Computed values

Co(0001) (clean surface), reaction Hf(NMe2)4 → Hf(NMe2)3* + NMe2* (Hf(NMe2)4 = tetrakis(dimethylamido)hafnium) at a full inhibitor layer of butanethiol (bound by BuSH → C4H9S* + ½ H2; 6.1 per nm²), 1.47 nm² cell
functional: rev-vdW-DF2//r²SCAN+rVV10
remark: not checked against measurements; a structure isn't fully relaxed; a surface atom is drawn up, over an unknown barrier; an inhibitor lifts off the surface, over an unknown barrier; from a constrained structure, not a true saddle; includes a rearrangement of the surface; the inhibitors move aside, over an unknown barrier
apparent activation energy relative to the separated reactants: 4.18 eV
energy barrier with respect to the adsorbed state: 4.60 eV

amorphous MoO3 with 4.1 OH per nm² (a model of molybdenum's native oxide), reaction O-H* + Ru(EtCp)2 → O-Ru(EtCp)* + EtCpH (Ru(EtCp)2 = bis(ethylcyclopentadienyl)ruthenium), 1.46 nm² cell
functional: HSE06-D3(BJ)//r²SCAN+rVV10
remark: r2SCAN+rVV10 missed its lab check on barriers; one patch of a glass that a learned potential made
apparent activation energy relative to the separated reactants: -0.15 eV

Mo(110) (clean surface), reaction MoCl5 → MoCl4* + Cl* at a full inhibitor layer of 3-hexyne (bound by hexyne → C6H9* + ½ H2; 3.3 per nm²), less one molecule per cell,, 1.54 nm² cell
functional: r²SCAN+rVV10
remark: not checked against measurements; an unconfirmed saddle
apparent activation energy relative to the separated reactants: -4.64 eV
energy barrier with respect to the adsorbed state: 0.43 eV

pristine (110) surface of NiAl, reaction [C6H6N]* + HfCl4 → Cl* + [C6H6N]HfCl3 at a full inhibitor layer of aniline (bound by aniline → C6H6N* + ½ H2; 4.3 per nm²), 0.92 nm² cell
functional: rev-vdW-DF2//r²SCAN+rVV10
remark: not checked against measurements; a lower path may exist; from a constrained structure, not a true saddle
apparent activation energy relative to the separated reactants: 1.70 eV
energy barrier with respect to the adsorbed state: 2.01 eV

hydrogenated amorphous silicon carbonitride (SiCN:H) with 39% H (modelled as Si36N22C28H54), reaction Si-N + NH3 → Si-NH2 + H-N of one molecule with one Si-N bond, at one 1.77 Å bond picked as typical, with the attacked Si bonded to 1 N and 3 C, and the leaving N to 3 Si at angles of 113° and 119° to the bond
functional: PBE0-D3(BJ) on r²SCAN+rVV10 geometries
remark: barely checked against measurements; the glass is a bond-switching model; probably about 0.2 eV too low, to judge by coupled cluster on molecules
relative TS energy ΔETS (w.r.t. the gas-phase reactant and guest-free glass): 1.87 eV
Ea (from the molecule's lowest state next to the bond): 2.30 eV

a-Si3N4 slab terminated by NH2 (4.3 nm⁻²) and NH (4.3 nm⁻²), reaction RuO4 → RuO4* (in which the surface's Si-N bond parts) at a full inhibitor layer of hexafluoroacetylacetone (enol) (bound by Hhfac + NH2* → C5HO2F6* + NH3; 1.7 per nm²), 1.16 nm² cell
functional: optB88-vdW//r²SCAN+rVV10
remark: not checked against measurements; a structure isn't fully relaxed; from a constrained structure, not a true saddle; its edge-sharing tetrahedra may be unusually reactive; one patch of a glass that a learned potential made; the slab has a lower form
apparent activation energy relative to the separated reactants: 2.58 eV
energy barrier with respect to the adsorbed state: 3.15 eV
ETS(inhibited) − ETS(uninhibited), each at its best site: 2.39 eV

amorphous SiO2 with 4.1 OH per nm², reaction O-[C2H6ClSi]* + MoO2Cl2 → O-MoOCl2(O[C2H6ClSi])* at a full inhibitor layer of dichlorodimethylsilane (bound by SiMe2Cl2 + H* → SiC2H6Cl* + HCl; 2.8 per nm²), less one molecule per cell,, 1.45 nm² cell
functional: HSE06-D3(BJ)//r²SCAN+rVV10
remark: not checked against measurements; an unconfirmed saddle; one patch of a glass that a learned potential made; the slab has a lower form
apparent activation energy relative to the separated reactants: 1.30 eV
energy barrier with respect to the adsorbed state: 2.11 eV

a-HfO2 with a surface OH coverage of 6.7 per nm², reaction MoF6 → MoF5* + F* (with one of the surface's O pulled off it and onto the Mo in the product's settled form), 1.19 nm² cell
functional: rev-vdW-DF2//r²SCAN+rVV10
remark: r2SCAN+rVV10 missed its lab check on barriers; a higher saddle may lie on the way; one patch of a glass that a learned potential made; other bonds change too
apparent activation energy relative to the separated reactants: -1.61 eV

a-Al2O3 with a surface OH coverage of 7.2 per nm², reaction O-H* + Mo(NtBu)2(NMe2)2 → O-Mo(NtBu)2(NMe2)* + HNMe2 (Mo(NtBu)2(NMe2)2 = bis(tert-butylimido)bis(dimethylamido)molybdenum) at a full inhibitor layer of acetylacetone (enol) (bound by Hacac + OH* → C5H7O2* + H2O; 3.6 per nm²), less one molecule per cell,, 1.11 nm² cell
functional: rev-vdW-DF2//r²SCAN+rVV10
remark: not checked against measurements; a lower path may exist; one patch of a glass that a learned potential made; the slab has a lower form
apparent activation energy relative to the separated reactants: 1.13 eV
ETS(inhibited) − ETS(uninhibited), each at its best site: 2.02 eV

Ru(0001) (clean surface), reaction HfCpCl3 → Hf(C5H5)Cl2* + Cl* (HfCpCl3 = trichloro(cyclopentadienyl)hafnium) at a full inhibitor layer of aniline (bound by aniline → C6H6N* + ½ H2; 1.9 per nm²), less one molecule per cell,, 1.57 nm² cell
functional: r²SCAN+rVV10
remark: not checked against measurements; an unconfirmed saddle
apparent activation energy relative to the separated reactants: -2.73 eV
ETS(inhibited) − ETS(uninhibited), each at its best site: 0.15 eV

BPSG with an atomic ratio B:P:Si = 3:2:14 (modeled as Si28B6P4O75), reaction P=O + NH3 → P(NH2)-OH of one molecule with one P=O bond, mean over 3 typical bonds
functional: r²SCAN on r²SCAN+rVV10 geometries
remark: barely checked against measurements; the glass is a bond-switching model; probably about 0.2 eV too low, to judge by coupled cluster on molecules
relative TS energy ΔETS (w.r.t. the gas-phase reactant and guest-free glass): 1.65 eV

hydroxylated monoclinic ZrO2(-111) with 4.5 bridging OH nm⁻², reaction [C4H8O]H* + HfCl4 → [C4H8O]HfCl3* + HCl at a full inhibitor layer of butanal (bound by butanal + H* → C4H9O*; 3.0 per nm²), 1.33 nm² cell
functional: ωB97M-V//r²SCAN+rVV10
remark: not checked against measurements; an unconfirmed saddle
apparent activation energy relative to the separated reactants: -1.40 eV
energy barrier with respect to the adsorbed state: 0.38 eV

bare W(110), reaction [C2H5O]* + Hf(OtBu)4 → OtBu* + [C2H5O]Hf(OtBu)3 (Hf(OtBu)4 = tetrakis(tert-butoxo)hafnium) at a full inhibitor layer of ethanol (bound by EtOH → C2H5O* + ½ H2; 6.7 per nm²), 1.48 nm² cell
functional: r²SCAN+rVV10
remark: not checked against measurements; from a constrained structure, not a true saddle
apparent activation energy relative to the separated reactants: 4.56 eV
energy barrier with respect to the adsorbed state: 5.35 eV

Cu2O(100) with 5.6 bridging OH per nm² (a model of copper's native oxide), reaction O-H* + Hf(OiPr)4 → O-Hf(OiPr)3* + iPrOH (Hf(OiPr)4 = tetraisopropoxohafnium), 1.43 nm² cell
functional: rev-vdW-DF2//r²SCAN+rVV10
remark: r2SCAN+rVV10 missed its lab check on barriers; crowded by its periodic images
apparent activation energy relative to the separated reactants: -1.25 eV

Cu(111) (clean surface), reaction [C5H7O2]* + HfCp(NMe2)3 → NMe2* + [C5H7O2]Hf(C5H5)(NMe2)2* (HfCp(NMe2)3 = (cyclopentadienyl)tris(dimethylamido)hafnium) at a full inhibitor layer of acetylacetone (enol) (bound by Hacac → C5H7O2* + ½ H2; 2.7 per nm²), less one molecule per cell,, 1.48 nm² cell
functional: r²SCAN+rVV10
remark: not checked against measurements; an unconfirmed saddle
apparent activation energy relative to the separated reactants: -0.23 eV
energy barrier with respect to the adsorbed state: 0.91 eV

bare TiN(100), reaction Mo(PhEt)2 → Mo(PhEt)* + PhEt* (Mo(PhEt)2 = bis(ethylbenzene)molybdenum) at a full inhibitor layer of acetylacetone (enol) (bound by Hacac → C5H7O2* + ½ H2; 3.4 per nm²), less one molecule per cell,, 1.78 nm² cell
functional: r²SCAN+rVV10
remark: not checked against measurements; from a constrained structure, not a true saddle
apparent activation energy relative to the separated reactants: 4.69 eV
ETS(inhibited) − ETS(uninhibited), each at its best site: 4.72 eV